Relaxed structures from a DFT study of an adatom of Al on the S face on free-standing monolayer WSSe (Janus 2H)

They can include metastable forms and reference structures, such as a clean host or a free molecule. Learned potentials proposed many of the starting structures, and made any amorphous part.

A slab (AlS36Se36W36, charge +2, net moment 1 μB), relaxed in r2SCAN+rVV10:
109
Lattice="19.4011 0 0 -9.7005 16.8018 0 0 0 19" pbc="T T F"
Se 9.701 1.867 7.146
Se 8.084 4.667 7.144
Se 11.318 4.668 7.143
Se 6.467 7.467 7.147
Se 9.701 7.467 7.144
Se 12.934 7.468 7.147
Se 0.001 1.872 7.201
Se 3.238 1.868 7.177
Se 6.467 1.867 7.157
Se 12.935 1.868 7.156
Se 16.166 1.869 7.175
Se -1.619 4.662 7.176
Se 1.62 4.66 7.176
Se 4.851 4.666 7.157
Se 14.551 4.668 7.156
Se -3.233 7.467 7.154
Se 0 7.461 7.161
Se 3.234 7.466 7.154
Se -4.851 10.269 7.155
Se -1.617 10.268 7.154
Se 1.617 10.267 7.154
Se 4.851 10.268 7.154
Se 8.085 10.267 7.158
Se 11.317 10.268 7.158
Se -6.473 13.068 7.178
Se -3.238 13.072 7.162
Se 0 13.069 7.154
Se 3.239 13.071 7.16
Se 6.474 13.068 7.175
Se 9.701 13.063 7.177
Se -8.077 15.863 7.201
Se -4.853 15.873 7.177
Se -1.617 15.869 7.155
Se 1.618 15.869 7.154
Se 4.855 15.874 7.175
Se 8.08 15.864 7.2
W 8.089 2.804 8.848
W 11.315 2.804 8.848
W 6.473 5.601 8.848
W 9.701 5.6 8.842
W 12.93 5.603 8.848
W 8.085 8.395 8.849
W 11.316 8.395 8.849
W 0.001 -0.001 8.874
W 3.251 0.02 8.891
W 6.476 0.003 8.864
W 9.702 0.004 8.851
W 12.928 0.004 8.861
W 16.152 0.021 8.888
W 1.644 2.804 8.89
W 4.864 2.807 8.869
W 14.54 2.808 8.867
W 17.759 2.804 8.89
W 0.001 5.599 8.871
W 3.241 5.605 8.862
W 16.161 5.606 8.862
W -1.618 8.401 8.855
W 1.619 8.4 8.855
W 4.854 8.398 8.851
W 14.548 8.399 8.851
W -3.234 11.2 8.856
W 0 11.202 8.853
W 3.235 11.2 8.855
W 6.466 11.192 8.863
W 9.7 11.186 8.87
W 12.935 11.192 8.864
W -4.851 14.002 8.872
W -1.616 14.003 8.856
W 1.617 14.004 8.855
W 4.852 14.002 8.87
W 8.093 13.976 8.89
W 11.308 13.976 8.892
S 0.001 1.904 10.425
S 3.268 1.885 10.416
S 6.486 1.873 10.391
S 9.702 1.871 10.38
S 12.918 1.874 10.389
S 16.135 1.886 10.414
S -1.629 4.688 10.402
S 1.63 4.688 10.402
S 4.865 4.679 10.39
S 8.09 4.67 10.377
S 11.313 4.67 10.377
S 14.537 4.68 10.389
S -3.238 7.474 10.386
S 0 7.474 10.39
S 3.239 7.473 10.386
S 6.471 7.464 10.38
S 9.701 7.46 10.378
S 12.931 7.465 10.38
S 8.08 10.248 10.391
S 11.32 10.249 10.391
S -4.847 10.26 10.387
S -1.616 10.268 10.385
S 1.617 10.268 10.384
S 4.847 10.259 10.386
S -6.455 13.046 10.403
S 6.454 13.046 10.402
S 9.7 13.03 10.416
S -3.227 13.065 10.391
S 0.001 13.068 10.384
S 3.228 13.065 10.389
S -8.051 15.848 10.424
S 8.051 15.848 10.421
S -4.825 15.868 10.403
S -1.607 15.87 10.387
S 1.61 15.87 10.386
S 4.827 15.869 10.4
Al 9.7 16.799 11.857

A slab (AlS36Se36W36, charge +2, net moment 1 μB), relaxed in r2SCAN+rVV10:
109
Lattice="19.4011 0 0 -9.7005 16.8018 0 0 0 19" pbc="T T F"
Se 0.005 1.869 7.119
Se 3.234 1.871 7.086
Se 6.467 1.868 7.065
Se 9.702 1.868 7.064
Se 12.936 1.871 7.084
Se 16.165 1.87 7.119
Se -1.617 4.661 7.097
Se 1.62 4.664 7.086
Se 4.85 4.667 7.067
Se 8.084 4.667 7.058
Se 11.318 4.667 7.067
Se 14.548 4.665 7.085
Se -3.234 7.463 7.075
Se 0.001 7.462 7.075
Se 3.234 7.466 7.065
Se 6.468 7.466 7.058
Se 9.7 7.467 7.058
Se 12.934 7.466 7.065
Se -4.851 10.267 7.064
Se -1.617 10.266 7.064
Se 1.617 10.267 7.063
Se 4.851 10.267 7.064
Se 8.084 10.267 7.066
Se 11.317 10.267 7.065
Se -6.47 13.069 7.074
Se -3.235 13.069 7.063
Se 0.002 13.069 7.063
Se 3.238 13.07 7.073
Se 6.471 13.066 7.084
Se 9.698 13.065 7.085
Se -8.088 15.87 7.096
Se -4.854 15.871 7.075
Se -1.616 15.869 7.063
Se 1.621 15.872 7.073
Se 4.857 15.871 7.095
Se 8.085 15.863 7.118
W 3.237 0.001 8.788
W 6.471 0.002 8.766
W 9.698 0.003 8.766
W 12.933 0.001 8.786
W -1.616 2.812 8.81
W 1.645 2.815 8.8
W 4.86 2.803 8.774
W 8.084 2.803 8.761
W 11.31 2.804 8.773
W 14.524 2.816 8.799
W -3.235 5.603 8.788
W 0.002 5.603 8.788
W 3.241 5.606 8.774
W 6.47 5.602 8.76
W 9.698 5.602 8.76
W 12.927 5.606 8.774
W -1.617 8.402 8.769
W 1.621 8.402 8.767
W 4.853 8.399 8.761
W 8.084 8.397 8.76
W 11.314 8.399 8.761
W 14.547 8.402 8.767
W -3.233 11.201 8.763
W 0 11.201 8.762
W 3.234 11.197 8.765
W 6.466 11.191 8.773
W 9.702 11.191 8.774
W 12.934 11.197 8.767
W -8.082 13.998 8.787
W -4.849 14 8.769
W -1.616 14.002 8.762
W 1.616 14.001 8.768
W 4.85 13.999 8.786
W 8.085 13.969 8.798
W -9.689 16.795 8.809
W 6.458 16.796 8.808
S 0.008 1.871 10.341
S 3.263 1.87 10.315
S 6.478 1.868 10.297
S 9.692 1.868 10.296
S 12.906 1.87 10.313
S 16.162 1.871 10.341
S -1.617 4.692 10.328
S 1.635 4.69 10.315
S 4.863 4.674 10.299
S 8.084 4.67 10.291
S 11.306 4.674 10.299
S 14.533 4.69 10.315
S -3.237 7.479 10.303
S 0.004 7.479 10.303
S 3.241 7.475 10.297
S 6.47 7.466 10.291
S 9.698 7.465 10.291
S 12.927 7.475 10.297
S -4.849 10.268 10.295
S -1.616 10.271 10.295
S 1.616 10.269 10.294
S 4.847 10.258 10.296
S 8.083 10.253 10.299
S 11.321 10.257 10.297
S 6.456 13.041 10.313
S 9.712 13.04 10.314
S -6.458 13.058 10.303
S -3.23 13.066 10.295
S -0.002 13.067 10.294
S 3.226 13.059 10.301
S -8.061 15.855 10.328
S -4.838 15.865 10.303
S -1.616 15.867 10.294
S 1.606 15.866 10.301
S 4.83 15.855 10.325
S 8.084 15.859 10.338
Al 17.786 0.926 11.942

A slab (AlS36Se36W36, net moment 1 μB), relaxed in r2SCAN+rVV10:
109
Lattice="19.4011 0 0 -9.7005 16.8018 0 0 0 19" pbc="T T F"
Se 0.001 1.864 7.038
Se 3.238 1.87 7.006
Se 6.469 1.868 6.997
Se 9.701 1.868 6.99
Se 12.933 1.868 6.997
Se 16.165 1.869 7.006
Se -1.618 4.664 7.008
Se 1.619 4.664 7.009
Se 4.852 4.669 6.998
Se 8.084 4.669 6.989
Se 11.317 4.669 6.989
Se 14.55 4.669 6.997
Se -3.233 7.468 6.995
Se 0.001 7.465 6.998
Se 3.234 7.468 6.995
Se 6.468 7.469 6.991
Se 9.701 7.469 6.991
Se 12.934 7.468 6.991
Se -4.85 10.269 6.995
Se -1.617 10.268 6.993
Se 1.618 10.268 6.994
Se 4.851 10.269 6.995
Se 8.084 10.268 6.999
Se 11.318 10.268 6.999
Se -6.473 13.07 7.011
Se -3.236 13.07 6.998
Se 0.001 13.069 6.993
Se 3.237 13.07 6.998
Se 6.474 13.07 7.011
Se 9.701 13.064 7.007
Se -8.086 15.872 7.039
Se -4.854 15.872 7.009
Se -1.617 15.869 6.994
Se 1.618 15.869 6.994
Se 4.854 15.872 7.01
Se 8.087 15.871 7.038
W -0.001 -0.001 8.732
W 3.251 0.023 8.714
W 6.474 0.002 8.696
W 9.701 0.003 8.689
W 12.928 0.002 8.696
W 16.152 0.022 8.714
W 1.645 2.806 8.713
W 4.858 2.805 8.701
W 8.089 2.804 8.688
W 11.314 2.804 8.688
W 14.544 2.805 8.7
W 17.757 2.806 8.712
W -3.237 5.606 8.696
W 0 5.603 8.703
W 3.238 5.606 8.696
W 6.472 5.604 8.689
W 9.701 5.601 8.688
W 12.93 5.604 8.689
W -1.616 8.403 8.691
W 1.617 8.403 8.692
W 4.854 8.401 8.691
W 8.084 8.397 8.69
W 11.318 8.397 8.69
W 14.549 8.4 8.691
W -6.465 11.196 8.697
W -3.232 11.201 8.691
W 0 11.202 8.69
W 3.234 11.201 8.691
W 6.465 11.195 8.698
W 9.701 11.194 8.702
W -4.847 14.001 8.703
W -1.616 14.002 8.69
W 1.617 14.002 8.691
W 4.849 14.001 8.703
W 8.096 13.978 8.714
W 11.306 13.978 8.714
S 0 1.906 10.243
S 3.259 1.883 10.246
S 6.48 1.871 10.222
S 9.701 1.87 10.217
S 12.922 1.871 10.222
S 16.144 1.883 10.246
S -1.625 4.682 10.23
S 1.626 4.682 10.23
S 4.86 4.677 10.222
S 8.087 4.669 10.217
S 11.315 4.669 10.217
S 14.542 4.676 10.222
S -3.235 7.473 10.22
S 0 7.474 10.222
S 3.236 7.473 10.221
S 6.47 7.467 10.219
S 9.701 7.465 10.217
S 12.933 7.466 10.219
S -4.846 10.264 10.221
S -1.616 10.269 10.219
S 1.617 10.269 10.219
S 4.847 10.264 10.221
S 8.081 10.257 10.224
S 11.321 10.256 10.224
S 9.701 13.04 10.248
S -6.46 13.055 10.23
S -3.227 13.066 10.222
S 0 13.069 10.218
S 3.228 13.066 10.222
S 6.461 13.055 10.23
S 8.051 15.85 10.247
S -8.05 15.85 10.246
S -4.833 15.87 10.23
S -1.611 15.868 10.22
S 1.612 15.868 10.22
S 4.834 15.87 10.23
Al 0.001 0.005 12.011

A slab (AlS36Se36W36, charge +1), relaxed in r2SCAN+rVV10:
109
Lattice="19.4011 0 0 -9.7005 16.8018 0 0 0 19" pbc="T T F"
Se 9.702 1.867 6.949
Se 8.084 4.667 6.947
Se 11.318 4.668 6.947
Se 6.467 7.467 6.949
Se 9.701 7.467 6.947
Se 12.934 7.468 6.95
Se 0.001 1.863 6.989
Se 3.236 1.867 6.966
Se 6.468 1.867 6.955
Se 12.936 1.868 6.954
Se 16.167 1.868 6.966
Se -1.618 4.662 6.966
Se 1.619 4.661 6.966
Se 4.851 4.666 6.954
Se 14.551 4.668 6.954
Se -3.233 7.467 6.954
Se 0 7.463 6.959
Se 3.233 7.466 6.954
Se -4.851 10.269 6.955
Se -1.617 10.268 6.955
Se 1.617 10.267 6.955
Se 4.85 10.268 6.954
Se 8.084 10.267 6.955
Se 11.317 10.267 6.955
Se -6.471 13.068 6.967
Se -3.237 13.071 6.959
Se 0 13.069 6.955
Se 3.237 13.07 6.958
Se 6.472 13.068 6.966
Se 9.701 13.065 6.967
Se -8.086 15.868 6.989
Se -4.853 15.871 6.966
Se -1.617 15.869 6.955
Se 1.619 15.869 6.954
Se 4.855 15.872 6.966
Se 8.087 15.869 6.988
W 8.087 2.802 8.649
W 11.317 2.803 8.649
W 6.47 5.601 8.649
W 9.701 5.6 8.645
W 12.932 5.602 8.649
W 8.084 8.397 8.649
W 11.317 8.398 8.649
W 0.001 -0.001 8.683
W 3.245 0.014 8.673
W 6.472 0.003 8.658
W 9.702 0.002 8.651
W 12.931 0.003 8.657
W 16.158 0.014 8.671
W 1.636 2.802 8.672
W 4.859 2.804 8.66
W 14.544 2.805 8.659
W 17.768 2.803 8.672
W 0 5.597 8.662
W 3.238 5.602 8.657
W 16.164 5.603 8.657
W -4.852 8.4 8.651
W -1.618 8.4 8.654
W 1.618 8.4 8.654
W 4.852 8.399 8.651
W -3.235 11.201 8.655
W 0 11.201 8.654
W 3.234 11.201 8.654
W 6.467 11.196 8.657
W 9.7 11.191 8.661
W 12.933 11.196 8.658
W -4.852 14.002 8.663
W -1.616 14.003 8.655
W 1.618 14.003 8.654
W 4.853 14.003 8.662
W 8.091 13.984 8.673
W 11.311 13.984 8.673
S 0.001 1.893 10.21
S 3.256 1.878 10.205
S 6.478 1.871 10.186
S 9.702 1.87 10.18
S 12.926 1.872 10.185
S 16.147 1.879 10.204
S -1.624 4.677 10.194
S 1.625 4.676 10.193
S 4.86 4.673 10.186
S 8.088 4.669 10.178
S 11.315 4.669 10.178
S 14.543 4.674 10.186
S -3.236 7.47 10.185
S 0 7.469 10.186
S 3.237 7.47 10.184
S 6.469 7.465 10.18
S 9.701 7.463 10.178
S 12.932 7.466 10.18
S -4.849 10.264 10.185
S -1.617 10.268 10.184
S 1.617 10.267 10.184
S 4.849 10.263 10.184
S 8.082 10.256 10.187
S 11.318 10.256 10.187
S 9.7 13.042 10.206
S -6.461 13.056 10.195
S -3.231 13.068 10.187
S 0.001 13.069 10.184
S 3.232 13.067 10.186
S 6.462 13.055 10.194
S -8.06 15.854 10.209
S -4.837 15.87 10.194
S -1.611 15.87 10.185
S 1.614 15.87 10.184
S 4.839 15.87 10.193
S 8.061 15.854 10.209
Al 0.002 -0.001 12.053

A slab (AlS36Se36W36, charge +1), relaxed in r2SCAN+rVV10:
109
Lattice="19.4011 0 0 -9.7005 16.8018 0 0 0 19" pbc="T T F"
Se 0.003 1.867 6.938
Se 3.235 1.869 6.914
Se 6.467 1.867 6.903
Se 9.701 1.867 6.902
Se 12.935 1.869 6.912
Se 16.168 1.868 6.938
Se -1.617 4.663 6.922
Se 1.619 4.666 6.914
Se 4.85 4.667 6.903
Se 8.084 4.667 6.896
Se 11.318 4.667 6.902
Se 14.549 4.667 6.912
Se -3.234 7.464 6.91
Se 0 7.464 6.91
Se 3.233 7.467 6.902
Se 6.467 7.467 6.896
Se 9.7 7.467 6.896
Se 12.934 7.468 6.901
Se -4.85 10.268 6.903
Se -1.616 10.266 6.905
Se 1.617 10.268 6.904
Se 4.849 10.268 6.901
Se 8.084 10.268 6.901
Se 11.318 10.268 6.901
Se -6.469 13.069 6.91
Se -3.234 13.069 6.905
Se 0.002 13.069 6.905
Se 3.237 13.071 6.909
Se 6.469 13.067 6.912
Se 9.701 13.066 6.912
Se -8.086 15.87 6.923
Se -4.853 15.87 6.911
Se -1.616 15.869 6.904
Se 1.621 15.871 6.91
Se 4.856 15.871 6.923
Se 8.085 15.867 6.937
W 3.236 0.004 8.616
W 6.469 0.002 8.605
W 9.7 0.002 8.604
W 12.934 0.004 8.615
W -1.616 2.81 8.63
W 1.635 2.81 8.619
W 4.856 2.802 8.607
W 8.084 2.803 8.599
W 11.313 2.802 8.605
W 14.534 2.811 8.617
W 0.004 5.601 8.616
W 3.238 5.604 8.606
W 6.469 5.602 8.597
W 9.699 5.601 8.596
W 12.929 5.604 8.605
W 16.163 5.601 8.615
W -1.617 8.4 8.607
W 1.619 8.401 8.604
W 4.852 8.4 8.598
W 8.084 8.399 8.596
W 11.315 8.4 8.598
W 14.549 8.401 8.603
W -3.233 11.201 8.603
W 0.001 11.201 8.603
W 3.234 11.2 8.603
W 6.466 11.196 8.604
W 9.701 11.195 8.605
W 12.933 11.199 8.603
W -4.85 14.001 8.607
W -1.616 14.002 8.604
W 1.618 14.002 8.607
W 4.853 13.999 8.615
W 8.085 13.981 8.617
W 11.317 13.997 8.615
W -9.691 16.796 8.631
W 6.461 16.797 8.63
S 3.251 1.872 10.146
S 6.474 1.869 10.134
S 9.696 1.869 10.133
S 12.918 1.872 10.144
S 1.629 4.679 10.145
S 4.858 4.672 10.133
S 8.084 4.67 10.128
S 11.31 4.672 10.132
S 14.538 4.68 10.144
S -3.237 7.472 10.138
S 0.003 7.472 10.138
S 3.239 7.471 10.133
S 6.469 7.467 10.127
S 9.698 7.466 10.127
S 12.929 7.471 10.132
S -4.851 10.267 10.133
S -1.616 10.269 10.134
S 1.618 10.268 10.133
S 4.85 10.262 10.132
S 8.083 10.259 10.132
S 11.318 10.261 10.132
S -6.463 13.062 10.138
S -3.232 13.067 10.134
S 0 13.068 10.134
S 3.231 13.064 10.138
S 6.464 13.051 10.144
S 9.705 13.05 10.144
S -4.844 15.868 10.138
S -1.616 15.869 10.134
S 1.612 15.869 10.138
S 0.01 1.871 10.16
S 16.16 1.873 10.158
S -1.617 4.682 10.154
S -8.07 15.86 10.154
S 4.839 15.861 10.153
S 8.085 15.856 10.158
Al 17.778 0.926 12.104

A slab (AlS36Se36W36, charge +1), relaxed in HSE06:
109
Lattice="19.3317 0 0 -9.6658 16.7417 0 0 0 19" pbc="T T F"
Se 3.223 1.86 6.942
Se 6.444 1.86 6.929
Se 9.667 1.86 6.923
Se 12.889 1.86 6.928
Se 16.11 1.861 6.942
Se -1.612 4.644 6.94
Se 1.613 4.644 6.94
Se 4.834 4.649 6.929
Se 8.056 4.65 6.921
Se 14.499 4.65 6.929
Se 11.278 4.65 6.921
Se -3.222 7.439 6.927
Se 0 7.435 6.93
Se 3.222 7.439 6.927
Se 6.444 7.44 6.923
Se 9.666 7.44 6.922
Se 12.888 7.44 6.923
Se -4.834 10.231 6.927
Se -1.611 10.23 6.925
Se 1.612 10.23 6.925
Se 4.834 10.231 6.927
Se 8.055 10.23 6.929
Se 11.276 10.23 6.929
Se -6.449 13.022 6.94
Se -3.226 13.023 6.93
Se 0.001 13.022 6.925
Se 3.227 13.023 6.93
Se 6.45 13.022 6.94
Se 9.666 13.019 6.943
Se -4.837 15.815 6.94
Se -1.611 15.812 6.926
Se 1.613 15.812 6.926
Se 4.838 15.815 6.94
Se 0.001 1.855 6.967
Se -8.058 15.813 6.967
Se 8.06 15.813 6.967
W 3.233 0.012 8.644
W 6.449 0.002 8.626
W 9.667 0.001 8.619
W 12.885 0.002 8.626
W 16.1 0.013 8.644
W 1.629 2.793 8.644
W 4.841 2.794 8.63
W 8.058 2.792 8.618
W 11.276 2.792 8.618
W 14.492 2.795 8.63
W 17.705 2.793 8.644
W 0.001 5.578 8.631
W 3.227 5.582 8.626
W 6.447 5.581 8.619
W 9.666 5.58 8.616
W 12.886 5.581 8.619
W 16.106 5.583 8.626
W -4.834 8.37 8.619
W -1.611 8.37 8.621
W 1.612 8.37 8.621
W 4.835 8.369 8.619
W 8.056 8.367 8.619
W 11.276 8.367 8.619
W -3.222 11.16 8.621
W 0 11.161 8.619
W 3.223 11.16 8.621
W 6.444 11.156 8.626
W 9.666 11.151 8.63
W 12.888 11.156 8.626
W 8.061 13.935 8.644
W 11.272 13.934 8.644
W -4.834 13.951 8.631
W -1.61 13.952 8.621
W 1.611 13.952 8.621
W 4.835 13.952 8.631
W 0.001 -0.001 8.659
S 9.667 1.862 10.145
S 8.059 4.651 10.144
S 11.274 4.652 10.144
S -3.224 7.445 10.149
S 0 7.444 10.15
S 3.225 7.444 10.148
S 6.446 7.439 10.146
S 9.666 7.436 10.145
S 12.886 7.44 10.146
S -4.83 10.226 10.149
S -1.61 10.231 10.146
S 1.611 10.231 10.146
S 4.831 10.226 10.149
S -3.218 13.019 10.15
S 0.001 13.02 10.146
S 3.219 13.019 10.15
S -1.605 15.811 10.148
S 1.607 15.811 10.148
S 0.001 1.888 10.178
S 3.246 1.873 10.171
S 6.455 1.864 10.151
S 12.878 1.864 10.151
S 16.088 1.873 10.171
S -1.618 4.663 10.16
S 1.619 4.663 10.16
S 4.842 4.657 10.152
S 14.491 4.658 10.152
S 8.053 10.219 10.152
S 11.279 10.219 10.152
S -6.436 13.007 10.16
S 6.437 13.007 10.16
S 9.666 12.994 10.171
S -8.03 15.797 10.178
S -4.817 15.811 10.159
S 4.819 15.812 10.159
S 8.031 15.796 10.178
Al 0.001 0 12.079

A slab (AlS36Se36W36, charge +1), relaxed in HSE06:
109
Lattice="19.3317 0 0 -9.6658 16.7417 0 0 0 19" pbc="T T F"
Se 0.003 1.861 6.903
Se 3.223 1.863 6.883
Se 6.444 1.861 6.874
Se 9.666 1.861 6.874
Se 12.888 1.863 6.883
Se 16.109 1.861 6.904
Se -1.611 4.647 6.889
Se 1.614 4.649 6.883
Se 14.496 4.65 6.882
Se 4.833 4.65 6.875
Se 8.055 4.651 6.871
Se 11.276 4.65 6.875
Se -3.223 7.438 6.878
Se 0.001 7.438 6.878
Se 3.223 7.44 6.874
Se 6.444 7.44 6.871
Se 9.665 7.44 6.871
Se 12.887 7.44 6.873
Se -4.833 10.23 6.873
Se -1.61 10.23 6.873
Se 1.612 10.231 6.873
Se 4.833 10.231 6.874
Se 8.055 10.23 6.875
Se 11.276 10.23 6.873
Se -6.446 13.021 6.878
Se -3.222 13.022 6.873
Se 0.002 13.022 6.873
Se 3.225 13.022 6.878
Se 6.446 13.019 6.883
Se 9.665 13.019 6.883
Se -8.057 15.813 6.889
Se -4.835 15.813 6.878
Se -1.611 15.812 6.873
Se 1.614 15.814 6.878
Se 4.837 15.813 6.889
Se 8.056 15.81 6.903
W 3.224 0.003 8.578
W 6.445 0.001 8.569
W 9.665 0.001 8.569
W 12.887 0.003 8.578
W -1.61 2.799 8.59
W 1.627 2.799 8.583
W 4.838 2.792 8.573
W 8.055 2.792 8.567
W 11.273 2.792 8.572
W 14.484 2.799 8.583
W 0.003 5.581 8.579
W 3.226 5.583 8.573
W 6.446 5.581 8.567
W 9.664 5.581 8.567
W 12.884 5.584 8.572
W 16.106 5.581 8.578
W -4.835 8.371 8.569
W -1.611 8.37 8.57
W 1.613 8.371 8.569
W 4.835 8.37 8.568
W 8.055 8.369 8.567
W 11.275 8.37 8.567
W -6.444 11.159 8.569
W -3.222 11.161 8.567
W 0.001 11.161 8.567
W 3.222 11.16 8.569
W 6.443 11.156 8.573
W 9.667 11.155 8.572
W 4.835 13.948 8.579
W 8.056 13.934 8.583
W 11.277 13.947 8.578
W -4.833 13.951 8.57
W -1.611 13.952 8.567
W 1.612 13.952 8.57
W -9.658 16.737 8.591
W 6.438 16.737 8.591
S 0.007 1.863 10.116
S 3.238 1.863 10.106
S 6.449 1.861 10.096
S 9.661 1.861 10.096
S 12.873 1.864 10.105
S 16.104 1.864 10.115
S -1.611 4.665 10.111
S 1.622 4.662 10.106
S 4.839 4.654 10.098
S 8.055 4.652 10.094
S 11.271 4.654 10.097
S 14.488 4.662 10.105
S -3.224 7.446 10.098
S 0.002 7.446 10.098
S 3.225 7.445 10.096
S 6.445 7.44 10.094
S 9.665 7.44 10.094
S 12.884 7.445 10.096
S -4.832 10.231 10.094
S -1.611 10.232 10.094
S 1.611 10.231 10.095
S 4.831 10.226 10.096
S 8.055 10.224 10.098
S 11.279 10.226 10.096
S -6.44 13.016 10.098
S -3.22 13.02 10.094
S -0.001 13.021 10.094
S 3.219 13.017 10.098
S 6.44 13.006 10.105
S 9.671 13.006 10.105
S -8.041 15.803 10.111
S -4.827 15.811 10.098
S -1.611 15.811 10.094
S 1.606 15.811 10.098
S 4.821 15.804 10.111
S 8.056 15.803 10.116
Al 17.715 0.929 12.129

A slab (AlS36Se36W36, net moment 1 μB), relaxed in HSE06:
109
Lattice="19.3317 0 0 -9.6658 16.7417 0 0 0 19" pbc="T T F"
Se 0 1.856 7.025
Se 3.226 1.863 6.988
Se 6.445 1.861 6.978
Se 9.666 1.861 6.97
Se 12.887 1.861 6.978
Se 16.106 1.863 6.988
Se -1.612 4.645 6.991
Se 1.612 4.645 6.991
Se 4.834 4.652 6.978
Se 8.055 4.651 6.969
Se 11.277 4.651 6.969
Se 14.498 4.652 6.978
Se -3.221 7.441 6.974
Se 0 7.438 6.978
Se 3.222 7.441 6.974
Se 6.444 7.441 6.97
Se 9.666 7.441 6.969
Se 12.888 7.441 6.97
Se -4.833 10.232 6.974
Se -1.611 10.231 6.972
Se 1.611 10.231 6.973
Se 4.833 10.232 6.974
Se 8.054 10.23 6.978
Se 11.277 10.23 6.978
Se -6.449 13.023 6.99
Se -3.225 13.023 6.978
Se 0 13.022 6.972
Se 3.225 13.023 6.978
Se 6.449 13.023 6.991
Se 9.666 13.017 6.988
Se -8.059 15.814 7.025
Se -4.837 15.816 6.99
Se -1.611 15.812 6.974
Se 1.611 15.812 6.974
Se 4.837 15.816 6.991
Se 8.059 15.814 7.025
W 0 0 8.717
W 3.241 0.023 8.692
W 6.451 0 8.671
W 9.666 0.002 8.665
W 12.881 0 8.672
W 16.091 0.023 8.692
W 1.641 2.796 8.692
W 4.84 2.795 8.676
W 8.06 2.793 8.664
W 11.272 2.793 8.664
W 14.492 2.795 8.677
W 17.692 2.795 8.692
W -3.226 5.587 8.672
W 0 5.584 8.679
W 3.226 5.587 8.672
W 6.449 5.583 8.664
W 9.666 5.581 8.661
W 12.883 5.583 8.664
W -1.611 8.373 8.666
W 1.611 8.373 8.666
W 4.835 8.37 8.665
W 8.055 8.366 8.664
W 11.277 8.366 8.664
W 14.497 8.37 8.665
W -6.441 11.155 8.671
W -3.221 11.161 8.666
W 0 11.161 8.665
W 3.221 11.161 8.666
W 6.441 11.155 8.672
W 9.666 11.153 8.677
W 8.065 13.924 8.692
W 11.267 13.924 8.692
W -4.831 13.95 8.679
W -1.61 13.951 8.666
W 1.61 13.951 8.666
W 4.831 13.951 8.679
S 0 1.902 10.22
S 3.25 1.876 10.22
S 6.457 1.864 10.193
S 9.666 1.863 10.189
S 12.875 1.864 10.193
S 16.083 1.876 10.22
S -1.621 4.667 10.203
S 1.621 4.667 10.203
S 4.843 4.661 10.194
S 8.058 4.652 10.188
S 11.274 4.653 10.188
S 14.489 4.661 10.194
S -3.224 7.447 10.192
S 0 7.449 10.194
S 3.224 7.447 10.192
S 6.446 7.44 10.189
S 9.666 7.438 10.188
S 12.886 7.44 10.189
S -4.829 10.227 10.192
S -1.61 10.232 10.19
S 1.61 10.232 10.19
S 4.829 10.227 10.192
S 8.051 10.218 10.194
S 11.281 10.218 10.194
S -6.435 13.005 10.203
S -3.215 13.018 10.193
S 0 13.021 10.19
S 3.215 13.018 10.193
S 6.435 13.005 10.203
S 9.666 12.991 10.22
S -8.018 15.791 10.219
S -4.814 15.812 10.203
S -1.605 15.81 10.192
S 1.605 15.81 10.192
S 4.814 15.812 10.203
S 8.019 15.791 10.219
Al 0 0.001 12.031

A slab (AlS36Se36W36, charge -1), relaxed in r2SCAN+rVV10:
109
Lattice="19.4011 0 0 -9.7005 16.8018 0 0 0 19" pbc="T T F"
Se 3.239 1.869 7.034
Se 6.47 1.869 7.032
Se 9.701 1.867 7.019
Se 12.933 1.869 7.032
Se 16.162 1.868 7.034
Se -1.617 4.661 7.045
Se 1.618 4.664 7.041
Se 4.853 4.669 7.031
Se 8.085 4.669 7.02
Se 11.318 4.669 7.022
Se 14.549 4.669 7.03
Se -3.232 7.468 7.03
Se 0 7.464 7.027
Se 3.233 7.469 7.029
Se 6.467 7.468 7.019
Se 9.702 7.469 7.024
Se 12.934 7.468 7.02
Se -4.85 10.269 7.029
Se -1.617 10.268 7.025
Se 1.618 10.268 7.026
Se 4.85 10.269 7.026
Se 8.084 10.268 7.031
Se 11.318 10.268 7.03
Se -6.474 13.073 7.048
Se -3.236 13.069 7.027
Se 0 13.069 7.027
Se 3.235 13.069 7.025
Se 6.474 13.073 7.047
Se 9.7 13.063 7.033
Se -4.852 15.871 7.041
Se -1.616 15.869 7.028
Se 1.617 15.869 7.026
Se 4.854 15.872 7.044
Se 0.002 1.863 7.079
Se -8.085 15.874 7.076
Se 8.087 15.873 7.072
W 3.259 0.029 8.744
W 6.473 -0.001 8.727
W 9.703 0.006 8.72
W 12.925 -0.001 8.727
W 16.151 0.027 8.745
W 1.66 2.807 8.745
W 4.851 2.803 8.731
W 8.096 2.805 8.719
W 11.307 2.803 8.719
W 14.55 2.806 8.731
W 17.744 2.8 8.746
W 0.003 5.608 8.734
W 3.237 5.604 8.727
W 6.475 5.607 8.718
W 9.7 5.599 8.717
W 12.931 5.607 8.719
W 16.161 5.604 8.728
W -1.61 8.404 8.722
W 1.61 8.401 8.721
W 4.859 8.401 8.72
W 8.078 8.395 8.719
W 11.324 8.397 8.719
W 14.543 8.399 8.721
W -3.23 11.205 8.722
W -0.001 11.199 8.72
W 3.234 11.205 8.721
W 6.463 11.192 8.727
W 9.703 11.197 8.731
W 12.934 11.192 8.728
W -4.837 14.003 8.734
W -1.622 13.998 8.721
W 1.622 14.001 8.721
W 4.837 13.998 8.733
W 8.107 13.979 8.746
W 11.292 13.975 8.747
W 9.697 16.796 8.769
S 6.481 1.873 10.247
S 9.701 1.869 10.248
S 12.922 1.872 10.248
S 4.862 4.677 10.249
S 8.087 4.67 10.245
S 11.315 4.67 10.244
S -3.235 7.475 10.246
S 3.236 7.475 10.246
S 6.469 7.467 10.248
S 9.701 7.466 10.242
S 12.932 7.467 10.249
S -4.845 10.264 10.248
S -1.616 10.269 10.247
S 1.617 10.269 10.245
S 4.846 10.264 10.249
S 8.082 10.256 10.25
S 0.001 13.069 10.244
S -1.609 15.867 10.247
S 1.61 15.867 10.248
S 0.003 1.912 10.27
S 3.262 1.882 10.28
S 16.139 1.881 10.281
S -1.625 4.682 10.257
S 1.627 4.684 10.259
S 14.54 4.676 10.251
S 0 7.474 10.253
S 11.32 10.256 10.252
S 9.699 13.036 10.282
S -6.46 13.057 10.254
S -3.226 13.064 10.254
S 3.226 13.063 10.254
S 6.46 13.056 10.254
S 8.042 15.847 10.276
S -8.042 15.85 10.273
S -4.83 15.869 10.26
S 4.833 15.869 10.257
Al 0.006 0.01 11.981
